Calculated properties

monoclinic Ca2MnTaO6 (P21/m) | r²SCAN | E_form: -3.06 eV/atom
orthorhombic BaSrSb2O7 (Amm2) | rMS-RPBEl (remark: doubtful: it includes the strain energy of another functional's geometry) | E_form: -1.84 eV/atom
monoclinic Cs2MoO2S2 (C2/c) | r²SCAN | E_form: -1.77 eV/atom
rhombohedral InVCGe (R3m), two-dimensional structure, 1 layer | rev-vdW-DF2 | E_form: 0.36 eV/atom
monoclinic MgTl2SiTeSe3 (Cm) | AM05 | E_form: -0.60 eV/atom
rhombohedral Y8FeSb3Te4 (R-3m) | PBEsol | E_form: -1.09 eV/atom
SrHfPt (P4/nmm) | rev-vdW-DF2 (remark: doubtful: it includes the strain energy of another functional's geometry) | E_form: -0.74 eV/atom
monoclinic Zr3NbBi (C2/m) | OFR2 (remark: doubtful: it includes the strain energy of another functional's geometry) | E_form: -0.16 eV/atom
hexagonal Hf3Co2Zn3 (P-62m) | PBEsol | E_form: -0.34 eV/atom
tetragonal Ga2AsBi (I-42d) | PBEsol | E_form: -0.10 eV/atom
SrGa2Si2 (P-3m1) | MS-PBEl (remark: doubtful: it includes the strain energy of another functional's geometry) | E_form: -0.17 eV/atom
monoclinic Sr3SeTeS (C2/m) | MS1 (remark: doubtful: it includes the strain energy of another functional's geometry) | E_form: -2.08 eV/atom
tetragonal KGaTe2 (I-42d) | LDA | E_form: -0.66 eV/atom
orthorhombic Hf3SiO8 (Immm) | SevenNet-l3i5 (machine-learned potential) | E_form: -3.21 eV/atom
orthorhombic SrMoO3 (Imma) | HSE06 (remark: doubtful: it includes the strain energy of another functional's geometry) | E_form: -2.39 eV/atom [measured: SrMoO3 (Pm-3m): formation enthalpy -306 kcal/mol, or -2.65 eV/atom (298 K)]
orthorhombic NbCoAl (Pnma) | r²SCAN | E_form: -0.31 eV/atom